Calculated properties

L12 Mn3Ge, Fe replacing Mn (Fe_Mn), 1 out of 24
functional: PBEsol
density of states within about 0.4 eV of the Fermi level: 1.137 states/eV per atom
spin polarisation near the Fermi level: 46.46 %
net spin moment of the cell: 41.08 μB
largest spin moment on one atom: 1.878 μB

(11-20) hexagonal AgPdZr surface (P63/mmc, no. 194), slab thickness = 7.1 Å
functional: HSE06
remark: doubtful
density of states within about 0.2 eV of the Fermi level: 0.818 states/eV per atom

monoclinic Pd2PtRu3Si3 (Pm, no. 6), neutral Pt vacancy (V_Pt), 36 atoms/cell
functional: r²SCAN
mean outward shift of the defect site's first shell of neighbours: -0.149 Å
largest shift of a host atom: 0.327 Å

(010) orthorhombic MoZrSi surface (Pnma, no. 62), slab thickness = 7.0 Å
functional: HSE06
density of states within about 0.2 eV of the Fermi level: 0.429 states/eV per atom